Computed values

| Compound | Space group | Theory | Result |
|---|---|---|---|
| Li2Mg2In3P5 | I-4m2 | r²SCAN+rVV10 | density 3.59 g/cm³; energy above competing phases 34 meV/atom; cohesive energy 3.30 eV/atom |
| tetragonal LiIn2Sb | P4/mmm, no. 123 | r²SCAN | density 6.19 g/cm³; energy above competing phases 139 meV/atom; cohesive energy 2.42 eV/atom; states at Fermi level 0.42 per eV per atom |
| tetragonal PdAu2Zn | P4/mmm, no. 123 | r²SCAN | density 14.86 g/cm³; energy above competing phases -14 meV/atom; cohesive energy 3.42 eV/atom; states at Fermi level 0.17 per eV per atom |
| tetragonal YBi2O4I | P4/mmm, no. 123 | r²SCAN | density 7.83 g/cm³; energy above competing phases -58 meV/atom; cohesive energy 4.76 eV/atom |
| YS2F | Cmmm | r²SCAN+rVV10 | density 3.06 g/cm³; energy above competing phases 417 meV/atom; cohesive energy 4.98 eV/atom |
| orthorhombic Li2B2S5 | Cmcm, no. 63 | r²SCAN | density 1.82 g/cm³; energy above competing phases 7 meV/atom; cohesive energy 4.19 eV/atom |
| monoclinic CsGaO2 | Cm, no. 8 | r²SCAN | density 4.50 g/cm³; cohesive energy 4.28 eV/atom |
| cubic TiIrP | F-43m, no. 216 | r²SCAN+rVV10 | density 9.44 g/cm³; cohesive energy 6.40 eV/atom |
| trigonal Al4As2O9 | P-3c1, no. 165 | r²SCAN | density 3.83 g/cm³; energy above competing phases 26 meV/atom; cohesive energy 5.66 eV/atom |
| orthorhombic Li2ZnBr4 | Pmn21, no. 31 | r²SCAN+rVV10 | density 3.56 g/cm³; cohesive energy 2.96 eV/atom |
| monoclinic N3Br | Pm, no. 6 | r²SCAN | density 1.89 g/cm³; energy above competing phases 861 meV/atom; cohesive energy 3.07 eV/atom |
| rhombohedral Na3AuS2 | R-3c, no. 167 | r²SCAN+rVV10 | density 4.02 g/cm³; energy above competing phases -19 meV/atom; cohesive energy 3.26 eV/atom |